Calculations on Mn₃Pt₂Fe₃ (space group #166) (at 3 GPa) with HSE06 (remark: not the ground state; doubtful: the run may have ended in a false, metastable or unconverged electronic or spin state) yield an average DOS within approximately ±0.2 eV of the Fermi level of 0.206 states/eV per atom, an electron spin polarization in an energy window around EF of 30.13 % and a maximum local spin moment of 3.899 μB.
Calculations on Ti₂Mo₂C₃N (space group #166) with vdW-DF2 yield an average DOS within approximately ±0.2 eV of the Fermi level of 0.367 states/eV per atom.
Calculations on GeWSSe₃ (space group #6) with r2SCAN+rVV10 yield an average DOS within approximately ±0.2 eV of the Fermi level of 0.207 states/eV per atom.
With LDA, we obtain for ZrS (space group #129) (+3% isotropic strain within the (110) plane) an average DOS within approximately ±0.2 eV of the Fermi level of 0.755 states/eV per atom and a mean magnitude of the group velocity on the Fermi surface of 4.158 10⁵ m/s.
Calculations on Mn₂CoIn (space group #216) (+3.6% (001) biaxial strain, out-of-plane dimension fixed) with PBEsol (remark: doubtful) yield an average DOS within approximately ±0.2 eV of the Fermi level of 0.768 states/eV per atom, a mean magnitude of the group velocity on the Fermi surface of 1.994 10⁵ m/s, an electron spin polarization in an energy window around EF of -7.35 %, a maximum local spin moment of 3.301 μB, a magnetocrystalline anisotropy K per atom (K > 0 for an easy axis) of -0.027 meV atom⁻¹ and a uniaxial magnetocrystalline anisotropy constant Ku (positive for easy axis) of -0.302 MJ/m³.
Calculations on a two-dimensional crystal of WTiSeS₃ with PBEsol yield an average DOS within approximately ±0.2 eV of the Fermi level of 0.605 states/eV per atom.
With LDA, we obtain for Mg₄Pd₃In (space group #123) an average DOS within approximately ±0.2 eV of the Fermi level of 0.336 states/eV per atom.
With BEEF-vdW, we obtain for BaAgZn₆ (space group #123) an average DOS within approximately ±0.2 eV of the Fermi level of 0.511 states/eV per atom.